With SCAN, we obtain for sodium metathioborate(1 1 0) surface [No. 14] (film 8.5 angstroms in thickness) an ionization energy of 5.32 eV.
With HSE06@PBE, we obtain for dipotassium sodium aluminum hexafluoride(1 1 0) surface [No. 225] (film 8.6 angstroms in thickness) an ionization energy of 9.29 eV.
With HSE06@PBE, we obtain for rock-salt baria(1 1 0) surface (film 9.8 angstroms in thickness) an ionization energy of 3.74 eV. When BaO (Fm-3m) is measured, the ionisation energy is 5 eV (photoemission threshold).
With DFT (PBE), we obtain for rock-salt lead monotelluride(1 1 0) surface (film 18.2 angstroms in thickness) an ionization energy of 4.49 eV. Experiment gives PbTe (Fm-3m) an ionisation energy of 5 eV (photoemission threshold).
Calculations on magnesium telluride(10-10) surface [No. 186] (film 7.9 angstroms in thickness) with LAK yield an ionization energy of 5.92 eV.
With HSE06@PBE, we obtain for ordered Ca0.5Ba0.5S(11-20) surface [No. 166] (film 6.3 angstroms in thickness) an ionization energy of 4.35 eV.
Calculations on cadmium silicon diarsenide(11-20) surface [No. 160] (film 8.2 angstroms in thickness) with PBE+D3(BJ) yield an ionization energy of 4.73 eV.
Calculations on wurtzite gallium monophosphide(11-20) surface (film 5.7 angstroms in thickness) with DFT (PBEsol) yield an ionization energy of 5.69 eV. Measurements on GaP (F-43m) find an ionisation energy of 5.83 eV (photothreshold).
Calculations on layered alpha-lithium aluminium oxide(11-20) surface (film 8.4 angstroms in thickness) with PBE+D3 yield an ionization energy of 5.80 eV.
Calculations on a sheet of BiSb3Se3Te3 [No. 8] (2 ML) with vdW-DF (remark: doubtful) yield an ionization energy of 5.34 eV.
Calculations on ordered Sn0.5Ge0.5(1 1 0) surface [No. 216] (H-passivated thin film, t = 6.5 Å) with DFT (r2SCAN) yield an ionization energy of 4.75 eV.
With rev-vdW-DF2, we obtain for a sheet of SnPtSe4 [P21/m] (2 layers) an ionization energy of 5.69 eV.
Calculations on ScZnAlO4(11-20) surface [No. 160] (film 6.4 angstroms in thickness) with DFT (r2SCAN) yield an ionization energy of 6.30 eV.
With DFT (PBE), we obtain for the (110) surface of chalcopyrite MgSiP2 [I-42d] (12.2 Å film) an ionization energy of 5.45 eV.
With DFT (PBE), we obtain for ordered In0.5Ga0.5P0.5As0.5(0 1 0) surface [No. 8] (film 10.3 angstroms in thickness) an ionization energy of 5.02 eV.
Calculations on the (110) surface of Na3Li3Cl4I2 [P2/m] (10.4 Å film) with DFT (PBEsol) yield an ionization energy of 5.84 eV.
Calculations on Cd3Se2Te(11-20) surface [No. 156] (film 6.6 angstroms in thickness) with DFT (PBE) yield an ionization energy of 5.45 eV.
Calculations on LaSi2TaO8(1 0 0) surface [No. 119] (film 3.4 angstroms in thickness) with PBE0@PBE yield an ionization energy of 8.34 eV.
Calculations on AlGa2PAs2(1 0 0) surface [No. 44] (film 6.0 angstroms in thickness) with HSE06@PBE yield an ionization energy of 5.65 eV.
Calculations on the (001) surface of rutile GeO2 [P42/mnm] (5.8 Å film) with MS2 yield an ionization energy of 8.31 eV.
With DFT (PBEsol), we obtain for gold sesquioxide(0 1 0) surface [No. 43] (film 12.8 angstroms in thickness) an ionization energy of 6.56 eV.
Calculations on a (110) film of gallium(III) antimonide (with a thickness of about 9 Å) with RPBE+D3 yield an ionization energy of 4.47 eV.
Calculations on the (1 1 0) face of stishovite (silicon(IV) oxide) [No. 136] (film 5.9 angstroms in thickness) with DFT (r2SCAN) yield an ionization energy of 8.51 eV. When SiO2 (amorphous) is measured, the ionisation energy is 9.4 eV.
Calculations on a sheet of ordered AlSe0.5S0.5 [No. 186] (thickness 1 layer) with DFT (LDA) yield an ionization energy of 6.06 eV.